Simulation summary

When BeMg₃Te₄ [Cm, monoclinic] (uniaxial [010] strain of -1.5%, laterally clamped) is calculated with DFT (r2SCAN) (remark: without LO-TO splitting), the highest zone-center phonon frequency is 431 cm-1.

When LaGaSe₂ [Pmn2₁, orthorhombic] is calculated with DFT-PBEsol, the formation energy is -1.39 eV/atom.

When YGeS [P4/nmm, tetragonal] is calculated with DFT-PBEsol, the volume is 20.2 Å³/atom.

When K₂MoOF₅ [I4mm, tetragonal] is calculated with DFT-PBEsol (remark: doubtful), the mean electron effective mass is 6.08 m_e.

We ran hybrid DFT (HSE06) on CsHgInBr6 [P312] (on the lattice of CsHgInCl6) and found that its calculated smallest direct gap is 3.685 eV.

We ran SevenNet-l3i5 (machine-learned potential) on MgZnGeSe4 [I-4] and found that its formation energy is -0.65 eV/atom.

When V4Al3 [I4/mmm] is calculated with DFT (r2SCAN), the resistivity from phonons at 300 K (in the basal plane) is 13.65 μΩ cm, the resistivity from phonons at 300 K (along c) is 89.43 μΩ cm, the electron-phonon coupling constant λ is 0.295 and the electrons' mean free path at 300 K is 7.541 nm.

We ran LAK on TaVSi₂P₂ [P4mm, tetragonal] and found that its density of states within about 0.4 eV of the Fermi level is 0.215 states/eV per atom.

We ran vdW-DF2 on GeSi₄C₄Sn [I4̄, tetragonal] (under uniaxial strain of +0.75% in the [001] direction) and found that its calculated band gap is 1.44 eV.

When C40 TiSi₂ is calculated with hybrid DFT (HSE06), the lowest optical phonon at the zone centre (negative if imaginary) is 149.2 cm⁻¹.

We ran DFT (r2SCAN) on Nb2W2C3 [R3m] and found that its volume is 11.8 Å³/atom.

When LiMg₂GaS₄ [I4̄2m, tetragonal] is calculated with SG4 (remark: doubtful: it includes the strain energy of another functional's geometry), the formation energy is -1.14 eV/atom.

When Ba₂FeTaO₆ [Fm3̄m, cubic] is calculated with PBE0 (remark: not the ground state), the largest spin moment on one atom is 4.217 μB.

We ran hybrid DFT (HSE06) on LuWO₄ [P2/c, monoclinic] (biaxial ε∥ = +1.6%, (010) plane) and found that its density of states within about 0.4 eV of the Fermi level is 0.225 states/eV per atom, its energy relative to the unstrained cell is 5.178 meV/atom and its mean in-plane stress, positive in tension is 4.313 GPa.

When CaSb₂SnO₆ [R3, rhombohedral] (+1.5% [11̄00]/[0001] shear strain) is calculated with optB88-vdW, the calculated smallest direct gap is 3.171 eV.

We ran HISS on Pb2CdSnTe4 [R3m] (+1% uniaxial strain along [0001]) and found that its calculated band gap is 0.72 eV.

We ran DFT-PBEsol on InAl3N2As2 [P3m1] (-1% biaxial strain in the (11-20) plane) and found that its density of states within about 0.2 eV of the Fermi level is 0.080 states/eV per atom, its energy relative to the unstrained cell is 1.887 meV/atom and its mean in-plane stress, positive in tension is -1.688 GPa.

We ran hybrid DFT (HSE06) on Cd₃PbSe₄ [R3m, rhombohedral] (lattice parameters set to Cd₃HgSe₄ values) and found that its calculated smallest direct gap is 1.982 eV.

We ran rVV10 on WTe2 [R3m] and found that its calculated smallest direct gap is 1.004 eV.

We ran DFT (r2SCAN) on ZnSc2SnN4 [I-4] and found that its volume is 14.0 Å³/atom.

When L11 PtCu [R-3m] (at 9 GPa) is calculated with rev-vdW-DF2, the density of states within about 0.2 eV of the Fermi level is 0.451 states/eV per atom and the mean Fermi velocity is 7.090 10⁵ m/s.

When MgNbVO₂F₈ [Cm, monoclinic] (under uniaxial strain of +1.2% in the [100] direction) is calculated with rVV10 (remark: without LO-TO splitting), the highest zone-center phonon frequency is 1065 cm-1.

We ran PET-OMat-S (machine-learned potential) on NbWVO₉ [P3m1, trigonal] and found that its elastic constant C11 is 186.2 GPa, its elastic constant C12 is 127.4 GPa, its elastic constant C13 is 114.1 GPa, its elastic constant C33 is 192.7 GPa and its elastic constant C44 is 2.16 GPa.

We ran DFT-PBEsol on TlInSeCl₆ [I4̄, tetragonal] (under uniaxial strain of -2.4% in the [001] direction) and found that its mean electronic relative permittivity is 5.180 and its long-wavelength refractive index (mean over directions) is 2.276.

We ran PET-MAD-S 1.6 (machine-learned potential) on ScBiS₂ [P1, triclinic] (remark: doubtful) and found that its bulk modulus is 37 GPa.

We ran DFT (r2SCAN) on NbFe₄Pd [F4̄3m, cubic] and found that its net magnetic moment is 1.51 μB/atom.

When ScAlN2 [R3m] (+2% biaxial strain in the (0001) plane) is calculated with BEEF-vdW, the lowest optical phonon at the zone centre (negative if imaginary) is 180.2 cm⁻¹.

We ran MACE-MPA-0 (machine-learned potential) on LuCu₄Au [F4̄3m, cubic] and found that its volume is 14.7 Å³/atom.

When Mo₂IrRh [I4/mmm, tetragonal] is calculated with DFT-PBEsol, the elastic Debye temperature is 487.1 K.

We ran DFT-PBEsol on GaAl₂N₃ [I4/mmm, tetragonal] (remark: without LO-TO splitting) and found that its highest zone-center phonon frequency is 709 cm-1.

When K₃ClBr₂ [P3̄m1, trigonal] is calculated with r2SCAN+D4, the calculated smallest direct gap is 5.184 eV.

When Ta₂HfC₂Si [I4mm, tetragonal] is calculated with DFT-PBEsol, the density of states within about 0.2 eV of the Fermi level is 0.390 states/eV per atom, the shear modulus (Hill average) is 95.37 GPa, the Young's modulus (Hill average) is 246.0 GPa, the elastic constant C11 is 379.4 GPa, the elastic constant C12 is 143.2 GPa and the elastic constant C13 is 117.1 GPa.